Si2H6 adsorbed on an amorphous HfO2 surface carrying 6.7 F per nm², adsorbed without dissociation, 0.84/nm²
functional: r2SCAN+rVV10
remark: one small patch, and a learned potential made the glass; the surface is metastable, as it has a lower form
shortest interfacial H-Hf bond, adsorbate H to substrate Hf: 2.27 Å
largest change in Si–H bond distance upon adsorption: 0.014 Å
largest change in Si–Si bond distance upon adsorption: 0.007 Å

antipolar orthorhombic (Pbca) Hf0.5Zr0.5O2 with Mg on 6.25% of the cation sites and compensating vacancies on 3.12% of the O sites, clamped to the polar phase's (001) plane at -2% biaxial strain, in its own lowest orientation, one quasi-random Hf15Zr15Mg2O62 cell
functional: HSE06 on r2SCAN+rVV10 geometries
remark: not checked against measurements
calculated energy band gap (counting any defect levels): 5.3 eV

I-covered Rh(100) at a coverage of 0.9 I atoms/nm², starting from the clean surface, reaction 1/2 I2(g) → I(surface), surface area of 1.15 nm² per cell
functional: rev-vdW-DF2//r2SCAN+rVV10
remark: r2SCAN+rVV10 missed its lab check
cumulative average reaction energy up to this coverage, starting from zero: -2.71 eV

H2O* → OH* + H* on Ru(0001) already carrying 2.9 × 10¹⁴ CH2CHCH2/cm², in-plane cell area 1.02 nm²
functional: rev-vdW-DF2
remark: this method missed its lab check on clean surfaces' barriers
transition-state energy relative to the adsorbed reactant: 0.59 eV
activation energy of the reverse reaction from the separately adsorbed products: 1.18 eV

wurtzite GaN with Ca on 8.33% of the cation sites and Nb on 4.17% of the cation sites, stress-free, one quasi-random Ga42Ca4Nb2N48 cell
functional: LDA
remark: not checked against measurements
stiffened longitudinal acoustic velocity along c: 7.42 km/s

aqueous-phase H3PO4 attack that cleaves the Hf–O bond of the Hf-silicate model cluster Hf(OSiH3)2(OH)-OSiH3, 3 added explicit waters, c(etchant) = 1 mol/L, via initial addition of the new group to the metal
functional: ωB97M-V/SMD//B3LYP-D4
remark: this method missed its lab check; includes the metal's uptake of water; the metal may hold too few waters; forms with a further bridge, which can be much lower, were left out
Gibbs energy ΔG of the post-reactive complex relative to the reactants at infinite separation (25 °C): -60.1 kJ/mol

amorphous Al2O3 on β-Ga2O3(-201), Ga atom (bonded to 4 O at 1.81 to 2.19 Å; 3.0 Å from the defect's centre; 4.3 Å into the β-Ga2O3 from the interface) at an O vacancy (charge +2; 3.1 Å into the β-Ga2O3 from the interface) in a stack
functional: r2SCAN ΔSCF on HSE06 geometries
remark: atoms' shifts narrowly missed their lab check; one small model of the interface; the glass has partly ordered
shift in Ga 2p binding energy relative to the average Ga 2p line in pristine β-Ga2O3: 1.08 eV

Ge(001)-(2×1) with all other surface sites capped by H, reaction SiH2Cl* + H* → SiH2* + HCl(g) (elimination from an adsorbed fragment; the group's Cl leaves with the other site's H) at the two atoms of one dimer (Ge-SiH2Cl and Ge-H), A = 2.56 nm² per surface cell
functional: transition-state theory on HSE06-D3(BJ)//r2SCAN+rVV10
remark: not checked against measurements; a lower path may exist
common logarithm of the rate constant in s⁻¹ for going from the path's initial state over the barrier at 300 °C: -9.5
common logarithm of the rate constant in s⁻¹ for going from the path's initial state over the barrier at 400 °C: -6.1
common logarithm of the rate constant in s⁻¹ for going from the path's initial state over the barrier at 500 °C: -3.5

bare bixbyite Y2O3(111), reaction YCl3(THF)2* + 3 H* (on O) → Y vacancy holding 3 H + YCl3(THF)2(g) at a top Y atom (originally bonded to 5 O), 1.94 nm² cell
functional: RPBE//r2SCAN+rVV10
remark: not checked against measurements; a state may be metastable
energy change on desorption of the etch product: 2.60 eV

cubic NbN [Fm-3m], (110) biaxial tension, equal in-plane strains, zero out-of-plane normal stress
functional: r2SCAN
remark: in r2SCAN the structure is unstable, or nearly so, even before it's strained
true stress averaged over the two in-plane directions at ε_biax = 8%: 26.4 GPa
true stress averaged over the two in-plane directions at ε_biax = 10%: 29.7 GPa
true stress averaged over the two in-plane directions at ε_biax = 12%: 34.8 GPa
true stress averaged over the two in-plane directions at ε_biax = 14%: 40.2 GPa
true stress averaged over the two in-plane directions at ε_biax = 16%: 45.1 GPa
true stress averaged over the two in-plane directions at ε_biax = 18%: 49.2 GPa

hexagonal C [P6_3/mmc], graphitic phase, sheared on the (10-10) plane in the [-12-10] direction, remaining stresses zero
functional: r2SCAN+rVV10
remark: past the first instability in r2SCAN+rVV10
d(C–C) (most elongated C–C bond, shear strain γ = 35%): 1.641 Å
d(C–C) (most elongated C–C bond, shear strain γ = 38.5%): 1.672 Å

amorphous InGaZnO_x (In/Ga/Zn molar ratio 4/1/1), In atom (bonded to 5 O; to 4 O without the defect; 1.95 Å from the defect) at an O vacancy (charge +2; the missing O was bonded to 2 In and 1 Zn; nearest metals Zn at 1.9 Å, In at 1.9 Å, In at 2.3 Å, In at 3.1 Å and In at 3.2 Å)
functional: r2SCAN
remark: such values missed their lab check, which had only other elements; a learned potential made the glass
¹¹⁵In C_Q: -152 MHz
electric field gradient asymmetry parameter: 0.81

tetragonal Nb4N3 [I4/mmm], vacancy-assisted Pt migration, at a Nb lattice site with a paired Nb vacancy, rich limits bounded by the pure elements or by spontaneously forming vacancies, no competing compounds included
functional: RPBE on r2SCAN geometries
remark: the same calculation in r2SCAN missed its lab check; diffusion in real samples may be far faster
diffusion activation energy at the equilibrium vacancy concentration under Nb-rich conditions: 4.28 eV
diffusion activation energy at the equilibrium vacancy concentration under N-rich conditions: 2.91 eV

amorphous InGaZnO_x (In/Ga/Zn molar ratio 5/1/6), O atom (bonded to 2 In and 3 Zn; 2.72 Å from the defect) at an O vacancy holding two H (charge +2; as one H on metal and a hydroxyl; the missing O was bonded to 1 In and 2 Zn; nearest metals Zn at 1.9 Å, Zn at 2.0 Å, In at 2.2 Å, Zn at 2.7 Å and Zn at 3.1 Å)
functional: HSE06 on r2SCAN geometries
remark: such values missed their lab check; a learned potential made the glass
¹⁷O C_Q: 2.25 MHz

the gas-phase reaction Hf(iPr)(OMe)3 → Hf(OMe)3 + iPr
functional: a collision-limit estimate on CCSD(T)//PBE0-D3(BJ)
remark: not checked against measurements
upper limit of log10 k∞ (k∞ in s⁻¹) at 200 °C: -11.0
upper limit of log10 k∞ (k∞ in s⁻¹) at 300 °C: -5.6
upper limit of log10 k∞ (k∞ in s⁻¹) at 400 °C: -1.8

amorphous indium-zinc oxide (2:1 In:Zn), O atom (bonded to 2 In and 2 Zn; 3.15 Å from the defect) at an O vacancy (charge 0; the missing O was bonded to 3 In; nearest metals In at 1.3 Å, In at 1.7 Å, In at 3.4 Å, Zn at 3.5 Å and In at 3.5 Å)
functional: r2SCAN
remark: not checked against measurements; a learned potential made the glass; the structure isn't a minimum in HSE06; it may ionize in a larger cell; includes a lasting rearrangement of the glass; with the core hole its sign may differ
O 1s BE shift (initial state only) vs. mean O BE of the defect-free film: -0.24 eV
O 1s binding energy shift in the initial-state approximation, relative to the same atom without the defect: -0.41 eV

one Sr atom on a free-standing trigonal-prismatic (1H) WS2 monolayer with two adjacent S top-bottom pairs missing
functional: rev-vdW-DF2 on r2SCAN+rVV10 geometries
remark: the same calculation in r2SCAN+rVV10 missed its lab check
E_sheet + E_free atom − E_sheet+atom at the most stable site: 3.59 eV
penetration transition-state energy vs. free atom: 1.62 eV
ΔE at the most stable site, relative to an adatom on the defect-free sheet: -2.73 eV
energy at the top of the pass-through path measured from the adatom state on the pristine monolayer: 2.47 eV

O_i in a-Ga-Zn-O (Ga:Zn = 1:1), at a site where it rests at charge 0 as a peroxide ion, with O bonded to Zn at 1.96 Å, Zn at 2.07 Å, and O bonded to Zn at 2.03 Å, Zn at 2.16 Å, Zn at 2.19 Å, Zn at 2.42 Å
functional: HSE06
remark: a learned potential made the glass; not checked against measurements, and a related check on crystals missed; the RPA puts such levels lower in energy; one site in one model; may include the glass's own relaxation
(0/2-) charge transition level below the CBM: 1.59 eV

cubic Cu [Fm-3m], solute Bi on the (100) surface, surface: vicinal (9 -1 1) (no reconstruction), step-edge direction: [011], terrace width: 11.4 Å, coverage: 1 Bi per 7.6 Å of step, reference: Bi substituted for top-layer Cu at mid-terrace
functional: PBEsol
remark: not checked against measurements
site energy of the solute embedded in the step edge in place of one copper atom: -0.16 eV
site energy E_site as an adatom attached to the step edge (bulk reference for the extra host Cu atom): -0.03 eV
site energy as a terrace adatom (extra Cu atom referenced to the bulk): 0.30 eV

amorphous indium-zinc oxide (5:1 In:Zn), O atom (bonded to 3 In and 1 Zn; 3.08 Å from the defect) at an O vacancy holding two H (charge 0; as two H on metals; the missing O was bonded to 3 In; nearest metals In at 1.8 Å, In at 2.2 Å, In at 2.3 Å, In at 3.1 Å and In at 3.3 Å)
functional: HSE06 on r2SCAN geometries
remark: such values missed their lab check; a learned potential made the glass; includes a lasting rearrangement of the glass
¹⁷O C_Q: 1.44 MHz

the gas-phase ligand exchange Ta(CH3O)5 + SiH2Cl2 → Ta(CH3O)4Cl + SiH2ClOCH3
functional: transition-state theory with Eckart tunneling on ωB97M-V//ωB97X-D3(BJ)
remark: not checked against measurements; overstated, as the saddle lies below the reactants
log10 rate constant (cm3 molecule-1 s-1, 100 °C, high-P limit): -12.0
log10 rate constant (cm3 molecule-1 s-1, 200 °C, high-P limit): -13.0
log10 rate constant (cm3 molecule-1 s-1, 300 °C, high-P limit): -13.6
log10 rate constant (cm3 molecule-1 s-1, 400 °C, high-P limit): -14.0

amorphous indium-gallium oxide (2:1 In:Ga), O atom (bonded to 1 In and 2 Ga at 1.84 to 2.17 Å), sample 7, generated by quenching, no defect introduced
functional: LAK on r2SCAN geometries
remark: such values missed their lab check; a learned potential made the glass
¹⁷O C_Q: 4.26 MHz

hydroxylated α-cristobalite SiO2(101) (single silanols, 4.9 OH/nm²), band of the bend of OH bonded to Si (mixed with the Si-O stretch of OH bonded to Si; motion of the slab's own bonds; 5 modes per cell) at the reacting site after the step Sn-O-H* + HfCl4 → Sn-O-HfCl3* + HCl (earlier: SnCl4 binds at O-H and loses Cl as HCl, then H2O replaces the grafted group's Cl with OH, releasing HCl (three times)), in-plane cell area of 1.6 nm²
functional: r2SCAN+rVV10
remark: such values missed their lab check in r2SCAN+rVV10; the product may have lower forms
position of the band's lowest-lying mode in the harmonic approximation: 863 cm^-1
highest harmonic frequency in the band: 915 cm^-1
harmonic vibrational frequency for an electric field normal to the surface: 896 cm^-1
ω_harm (E ∥ surface): 887 cm^-1

monoclinic ZrO2 [P2_1/c], N at the O position, at the O site with 3 Zr neighbors (average distance 2.09 Å), spin moment 0 μB in the +1 charge state and 1 μB in the 0 charge state
functional: HSE06
remark: one charge is never the lowest (negative U); a lower electronic state was found; one vibration describes it poorly; the host also self-traps holes; such barriers missed their lab check, and real ones can be far lower
classical barrier to hole trapping by the defect in charge state 0, from configuration-coordinate curves: 0.12 eV